Relaxed structures from a DFT study of the gas-phase ligand exchange Rh(hfac)(CO)2 + AlCl3 → RhCl(CO)2 + Al(hfac)Cl2; hfac: hexafluoroacetylacetonate

They can include metastable forms and fragments. Learned potentials proposed many of the starting structures.

The products' complex (1 Al, 7 C, 3 Cl, 6 F, 1 H, 4 O and 1 Rh atoms, singlet), relaxed in ωB97X-D3(BJ):
23
pbc="F F F"
Rh 0.379 2.945 -2.653
C 1.33 3.223 -4.23
O 1.92 3.366 -5.19
C -0.077 4.75 -2.557
O -0.366 5.847 -2.478
O 0.186 -1.235 -0.596
C -0.05 -2.133 0.272
C -0.392 -1.922 1.601
H -0.582 -2.757 2.269
C -0.564 -0.597 2.031
O -0.371 0.431 1.336
C -1.058 -0.304 3.465
F -1.297 -1.433 4.149
F -2.192 0.407 3.419
F -0.136 0.403 4.127
C 0.035 -3.566 -0.294
F -0.897 -3.733 -1.242
F -0.164 -4.489 0.659
F 1.239 -3.774 -0.836
Al 0.501 0.568 -0.351
Cl 0.872 0.638 -2.631
Cl -0.764 2.415 -0.639
Cl 2.448 0.95 0.369

An intermediate (1 Al, 7 C, 3 Cl, 6 F, 1 H, 4 O and 1 Rh atoms, singlet), relaxed in ωB97X-D3(BJ):
23
pbc="F F F"
Rh -1.781 1.481 1.346
C -0.785 2.348 2.662
O -0.196 2.885 3.471
C -3.329 2.013 2.202
O -4.297 2.323 2.709
O -0.203 0.747 0.191
C 1.009 0.581 -0.01
C 1.541 -0.392 -0.889
H 2.613 -0.426 -1.064
C 0.724 -1.288 -1.554
O -0.539 -1.426 -1.468
C 1.353 -2.27 -2.567
F 2.685 -2.136 -2.645
F 0.84 -2.053 -3.785
F 1.079 -3.53 -2.208
C 1.981 1.503 0.765
F 1.999 1.133 2.057
F 1.56 2.775 0.702
F 3.23 1.448 0.293
Al -1.926 -1.47 -0.34
Cl -1.249 -1.778 1.64
Cl -3.058 0.44 -0.411
Cl -3.25 -2.908 -1.095

The reactants' complex (1 Al, 7 C, 3 Cl, 6 F, 1 H, 4 O and 1 Rh atoms, singlet), relaxed in ωB97X-D3(BJ):
23
pbc="F F F"
Rh -0.579 1.131 -1.518
C -1.053 1.126 -3.314
O -1.328 1.099 -4.415
C -1.422 2.787 -1.338
O -1.967 3.775 -1.228
O 0.127 -0.848 -1.639
C 0.231 -1.632 -0.695
C -0.13 -1.396 0.682
H -0.236 -2.258 1.341
C -0.303 -0.154 1.2
O -0.126 0.989 0.562
C -0.825 -0.001 2.642
F -2.17 -0.094 2.611
F -0.507 1.181 3.162
F -0.363 -0.971 3.438
C 0.778 -3.045 -1.025
F 0.957 -3.207 -2.33
F -0.091 -3.974 -0.587
F 1.946 -3.231 -0.395
Al 1.455 2.013 0.739
Cl 2.303 1.711 -1.193
Cl 2.546 1.034 2.247
Cl 0.76 3.966 1.055
